Calculated properties

LiSn(NH2)3 (P21/c) was studied in r2SCAN+rVV10, where its formation energy from the elements equals -0.39 eV/atom.
Within r²SCAN, PdInSb (I4/mmm) is found to have a formation energy from the elements of -0.31 eV/atom.
In experiments on MgHg2 (I4/mmm), the formation enthalpy is -60.5 kJ/mol, or -0.209 eV/atom (298 K, Knudsen effusion mass spectrometry). MgHg₂ (P6₂22, #180) was studied in r²SCAN, where its formation energy from the elements equals -0.13 eV/atom.
ReMnB₄ (P6̄m2, #187) was studied in r²SCAN, where its formation energy from the elements equals -0.34 eV/atom.
Li₂V₃Os₃ (R32, #155) was studied in r²SCAN, where its formation energy from the elements equals 0.00 eV/atom.
Li₂MgSnTe₄ (I4̄, #82) was studied in r2SCAN+rVV10, where its formation energy from the elements equals -0.77 eV/atom.
Ca₄PdN₃ (Amm2, #38) was studied in r2SCAN+rVV10, where its formation energy from the elements equals -0.79 eV/atom.
TlAuTe₂ (C2/m, #12) was studied in r2SCAN+rVV10, where its formation energy from the elements equals -0.13 eV/atom.